DFT results

## RbAgCu2Cl4 in I222
r2SCAN+rVV10 results
average Bader volume per Rb atom: 25.8 Å³
average Bader volume per Ag atom: 21.9 Å³
average Bader volume per Cu atom: 17.0 Å³
average Bader volume per Cl atom: 28.4 Å³

## YbAgGa2 in Pnma
DFT-r2SCAN results
average Bader volume per Yb atom: 16.4 Å³
average Bader volume per Ag atom: 21.7 Å³
average Bader volume per Ga atom: 19.3 Å³

## Hg3ZrS2F6 in P-3m1
DFT-r2SCAN results
average Bader volume per Hg atom: 23.0 Å³
average Bader volume per Zr atom: 9.9 Å³
average Bader volume per S atom: 26.9 Å³
average Bader volume per F atom: 15.9 Å³

## C12H6O4S2 in P21/c
r2SCAN+rVV10 results
average Bader volume per C atom: 9.8 Å³
average Bader volume per H atom: 5.6 Å³
average Bader volume per O atom: 13.7 Å³
average Bader volume per S atom: 23.8 Å³

## Rb2NpI2Br4 in I4/mmm
r2SCAN+U results
average Bader volume per Rb atom: 33.0 Å³
average Bader volume per Np atom: 19.8 Å³
average Bader volume per I atom: 52.9 Å³
average Bader volume per Br atom: 42.9 Å³

## Ca3ZnIn2 in Cmmm
DFT-r2SCAN results
average Bader volume per Ca atom: 15.6 Å³
average Bader volume per Zn atom: 34.8 Å³
average Bader volume per In atom: 40.4 Å³

## MoCoIr2 in Amm2
DFT-r2SCAN results
average Bader volume per Mo atom: 12.1 Å³
average Bader volume per Co atom: 10.6 Å³
average Bader volume per Ir atom: 16.0 Å³

## C15H14BrN in Cc
r2SCAN+rVV10 results
average Bader volume per C atom: 10.3 Å³
average Bader volume per H atom: 6.6 Å³
average Bader volume per N atom: 16.8 Å³
average Bader volume per Br atom: 37.1 Å³

## RbCuMgSe2 in Cmme
r2SCAN+rVV10 results
average Bader volume per Rb atom: 28.5 Å³
average Bader volume per Cu atom: 19.4 Å³
average Bader volume per Mg atom: 6.4 Å³
average Bader volume per Se atom: 38.8 Å³

## AgSb(SO4)2 in R-3
DFT-r2SCAN results
average Bader volume per Ag atom: 19.1 Å³
average Bader volume per Sb atom: 15.7 Å³
average Bader volume per S atom: 3.5 Å³
average Bader volume per O atom: 14.0 Å³

## Au2Sb3 in R-3m
r2SCAN+rVV10 results
average Bader volume per Au atom: 22.8 Å³
average Bader volume per Sb atom: 24.7 Å³

## Ca4Al5Ge6 in Cmc21
DFT-r2SCAN results
average Bader volume per Ca atom: 14.2 Å³
average Bader volume per Al atom: 11.3 Å³
average Bader volume per Ge atom: 35.0 Å³

## Ca2Ni5C3 in P4/mbm
DFT-r2SCAN results
average Bader volume per Ca atom: 12.5 Å³
average Bader volume per Ni atom: 14.5 Å³
average Bader volume per C atom: 10.5 Å³

## Mn2Co in C2/m
DFT-r2SCAN results
average Bader volume per Mn atom: 12.2 Å³
average Bader volume per Co atom: 13.3 Å³

## C8H10O2 in P21/c
r2SCAN+rVV10 results
average Bader volume per C atom: 9.1 Å³
average Bader volume per H atom: 5.8 Å³
average Bader volume per O atom: 16.6 Å³

## CoNi5Rh4 in C2/m
DFT-r2SCAN results
average Bader volume per Co atom: 10.3 Å³
average Bader volume per Ni atom: 10.6 Å³
average Bader volume per Rh atom: 14.5 Å³

## FePd4CuGa2 in P4/mmm
DFT-r2SCAN results
average Bader volume per Fe atom: 10.6 Å³
average Bader volume per Pd atom: 16.4 Å³
average Bader volume per Cu atom: 11.2 Å³
average Bader volume per Ga atom: 11.9 Å³

## La2YP3 in I4/mmm
r2SCAN+rVV10 results
average Bader volume per La atom: 21.7 Å³
average Bader volume per Y atom: 16.2 Å³
average Bader volume per P atom: 32.4 Å³

## C20O2I2F8 in P21/c
r2SCAN+rVV10 results
average Bader volume per C atom: 8.6 Å³
average Bader volume per O atom: 16.8 Å³
average Bader volume per I atom: 39.9 Å³
average Bader volume per F atom: 14.9 Å³

## K3Na2AlF9 in P-3m1
DFT-r2SCAN results
average Bader volume per K atom: 18.9 Å³
average Bader volume per Na atom: 7.2 Å³
average Bader volume per Al atom: 3.0 Å³
average Bader volume per F atom: 15.0 Å³

## Cs2Ti(IO3)6 in R-3
DFT-r2SCAN results
average Bader volume per Cs atom: 33.1 Å³
average Bader volume per Ti atom: 6.9 Å³
average Bader volume per I atom: 17.2 Å³
average Bader volume per O atom: 16.0 Å³

## Ca3Zn3Ga8 in Immm
DFT-r2SCAN results
average Bader volume per Ca atom: 13.8 Å³
average Bader volume per Zn atom: 17.6 Å³
average Bader volume per Ga atom: 21.1 Å³

## ScNb5C6 in C2/m
DFT-r2SCAN results
average Bader volume per Sc atom: 8.5 Å³
average Bader volume per Nb atom: 10.9 Å³
average Bader volume per C atom: 12.2 Å³

## ludlamite Fe3(PO4)2·4H2O
r2SCAN+U results
average Bader volume per Fe atom: 10.1 Å³
average Bader volume per H atom: 1.5 Å³
average Bader volume per P atom: 2.8 Å³
average Bader volume per O atom: 14.7 Å³

## Tl3USe4 in P2/c
r2SCAN+rVV10 results
average Bader volume per Tl atom: 31.5 Å³
average Bader volume per U atom: 20.2 Å³
average Bader volume per Se atom: 32.8 Å³

## Zr3Pt2Ga4 in C2/m
DFT-r2SCAN results
average Bader volume per Zr atom: 14.6 Å³
average Bader volume per Pt atom: 23.4 Å³
average Bader volume per Ga atom: 16.4 Å³

## Rh3Zn2Si2 in R-3m
DFT-r2SCAN results
average Bader volume per Rh atom: 16.6 Å³
average Bader volume per Zn atom: 13.2 Å³
average Bader volume per Si atom: 11.1 Å³

## Y6SiSe5 in C2/m
DFT-r2SCAN results
average Bader volume per Y atom: 16.2 Å³
average Bader volume per Si atom: 33.5 Å³
average Bader volume per Se atom: 32.1 Å³

## InRhSbO6 in P-31c
DFT-r2SCAN results
average Bader volume per In atom: 11.9 Å³
average Bader volume per Rh atom: 10.8 Å³
average Bader volume per Sb atom: 9.0 Å³
average Bader volume per O atom: 12.3 Å³

## RbCoSbF6 in P3
r2SCAN+U results
average Bader volume per Rb atom: 26.4 Å³
average Bader volume per Co atom: 9.9 Å³
average Bader volume per Sb atom: 19.4 Å³
average Bader volume per F atom: 15.8 Å³

## Ba5Mg4Ga in P4/mmm
DFT-r2SCAN results
average Bader volume per Ba atom: 35.1 Å³
average Bader volume per Mg atom: 45.7 Å³
average Bader volume per Ga atom: 42.5 Å³

## Hf2NbZn in P4/mmm
DFT-r2SCAN results
average Bader volume per Hf atom: 17.3 Å³
average Bader volume per Nb atom: 21.2 Å³
average Bader volume per Zn atom: 19.4 Å³